First-principles data

Q: What does PW91 give for the Mg-W-Ga compound Mg$_{14}$WGa [Amm2] (remark: doubtful: it includes the strain energy of another functional's geometry)?
A: The formation energy is 0.13 eV per atom.

Task: estimate the DFT-PBEsol result for HfZrO4 [P-4m2] (+1.5% biaxial strain in the (001) plane).
Answer: static dielectric constant 151.6
In the lab, Hf0.5Zr0.5O2 (alloy, Pca21) shows a static permittivity of 33.66 (at 100 kHz, 12 nm ALD ferroelectric film between TiN electrodes, annealed at 500 °C, from butterfly-shaped voltage sweep, capacitance-voltage).

Task: estimate the PBE+D3(BJ) result for tungsten molybdenum sulfide (WMoS$_4$) [P$\bar{6}$m2] (-1.2% [11$\bar{2}$0] uniaxial strain).
Answer: volume 17.2 Å³ per atom

Q: What does PBE+D3(BJ) give for Al4TeSeS2 [P3m1] (+1% biaxial strain in the (0001) plane)?
A: The strain normal to the (0001) plane is -0.591 %.

Task: estimate the DFT-PBEsol result for lead zirconium niobium oxide (Pb$_3$ZrNb$_2$O$_9$) [Cmmm] (+0.8% biaxial strain parallel to (001)).
Answer: volume 13.7 Å³ per atom

Q: What does DFT-PBE give for L12 Au$_3$Cu (+1.5% biaxial strain parallel to (001))?
A: The density is 16.30 g/cm³, the mean distance to the nearest neighbour is 2.850 Å, the shortest distance from Cu to its first shell of neighbours is 2.850 Å, the longest distance from Cu to its first shell of neighbours is 2.903 Å and the strain normal to the (001) plane is -2.235 %.

Q: What does PET-OMat-S (machine-learned potential) give for gold manganese arsenide (AuMnAs) [P4/nmm] (remark: not the ground state)?
A: The formation energy is 0.04 eV per atom.

Q: What does PET-MAD-S 1.6 (machine-learned potential) give for NiAs-type TiAs (+1.6% biaxial strain in (0001), no Poisson relaxation)?
A: The lowest optical phonon at the zone centre (negative if imaginary) is 182.9 cm⁻¹.